{"compound": "HfO₂(-111) (monoclinic, hydroxylated, 2.3 terminal OH nm⁻² + 2.3 bridging OH nm⁻²)", "system": "O atom (in C4H10O3P; bonded to P, and to Hf of the surface; one of 2 alike) of reacted BuPO3H2 (split into C4H10O3P (on Hf) and H (on O)), coverage 0.76 per nm²", "method": "HSE06 ΔSCF on r2SCAN+rVV10 geometries", "remark": "its lab check passed, but had no case like this; other products may be lower", "O 1s XPS binding energy referred to the vacuum level of the surface before adsorption and calibrated to a single measured peak [eV]": 536.32, "O 1s core-level shift with respect to the substrate line [eV]": 1.12}
{"compound": "amorphous Al₂O₃ with a surface OH density of 7.2 nm⁻²", "system": "surface O atom (bonded to H and 2 Al; donating an H bond to O; 2.5 Å below the adsorbate-free surface's top heavy atom) beside reacted CF3COOH (split into C2F3O2 (on Al) and H (on O)), coverage 0.90 per nm²", "method": "HSE06 ΔSCF on r2SCAN+rVV10 geometries", "remark": "its lab check passed, but had no case like this; one small patch, and a learned potential made the glass; the surface is metastable, as it has a lower form; other products may be lower", "O 1s XPS binding energy referred to the vacuum level of the surface before adsorption and calibrated to a single measured peak [eV]": 538.14, "O 1s core-level shift with respect to the substrate line [eV]": 2.15}
{"compound": "OH-terminated α-cristobalite SiO₂(101) bearing 4.9 single Si–OH groups per square nanometer", "system": "O atom (in Cl2HfO; bonded to Hf; accepting an H bond from O) of the adsorbed product of the step O-HfCl3* + O → O-HfOCl2* + Cl (earlier: HfCl4 binds at O-H and loses Cl as HCl), coverage 0.61 per nm²", "method": "r2SCAN ΔSCF on r2SCAN+rVV10 geometries", "remark": "its lab check passed, but had no case like this; the product may have lower forms; less sure, as electrons probably drifted into a level that the hole pulls down; about the mean of a spin-split line", "O 1s XPS binding energy referred to the vacuum level of the surface before adsorption and calibrated to a single measured peak [eV]": 536.73, "O 1s core-level shift with respect to the substrate line [eV]": -1.25, "final-state contribution to the O 1s core-level shift relative to the substrate peak [eV]": -1.92}
{"compound": "amorphous InGaZnO₄ with a surface OH density of 6.9 nm⁻²", "system": "O atom (in HMoO3; bonded to Mo; accepting an H bond from O) of the adsorbed product of the step O-MoO2Cl* + H2O → O-MoO2(OH)* + HCl (earlier: MoO2Cl2 binds at O-H and loses Cl as HCl), coverage 0.86 per nm²", "method": "r2SCAN ΔSCF on r2SCAN+rVV10 geometries", "remark": "its lab check passed, but had no case like this; one small patch, and a learned potential made the glass; the surface is metastable, as it has a lower form; the product may have lower forms", "O 1s XPS binding energy referred to the vacuum level of the surface before adsorption and calibrated to a single measured peak [eV]": 536.03, "O 1s core-level shift with respect to the substrate line [eV]": 1.48, "O 1s core-level shift excluding final-state screening, relative to the same line of the substrate [eV]": 1.24, "final-state contribution to the O 1s core-level shift relative to the substrate peak [eV]": 0.24}
{"compound": "bare (100)-oriented silicon surface with asymmetric dimers in a primitive (2×2) pattern", "system": "O atom (bonded to H and C) of intact adsorbed HCOOH, coverage 0.85 per nm²", "method": "r2SCAN ΔSCF on r2SCAN+rVV10 geometries", "remark": "at best metastable, as a reacted form is lower", "O 1s XPS binding energy referred to the vacuum level of the surface before adsorption and calibrated to a single measured peak [eV]": 537.13}
{"compound": "clean NiAl(110)", "system": "O atom (bonded to Mo, and to Al of the surface; one of 2 alike) of intact adsorbed MoO2Cl2, coverage 1.08 per nm²", "method": "r2SCAN ΔSCF on r2SCAN+rVV10 geometries", "remark": "its lab check passed, but had no case like this", "E_B(O 1s) (E_F = 0, calibrated to one experimental line) [eV]": 529.94}